formula & space group & system & functional & ⁶⁹Ga nuclear quadrupole coupling eQV_zz/h [MHz] & asymmetry of the EFG tensor & integrated spin magnetization in the atom's Voronoi volume [electrons] & PAW-sphere s spin population of the atom [electrons] & l = 1 component of the spin population in the atom's PAW sphere [electrons] & atomic d spin population ρd (PAW sphere) [electrons] \\
\hline
wurtzite GaN & P6_3mc, No. 186 & complex of a Fe substitutional on Ga and a Cd substitutional on Ga, charge 0, spin 2, about C1 symmetry, nucleus: Ga with 4 N at 1.93 to 1.99 Å, 3.17 Å from the atom with the most spin & HSE06 hybrid DFT & 14.5 & 0.17 & 0.004 & 0.003 & 0.002 & -0.001 \\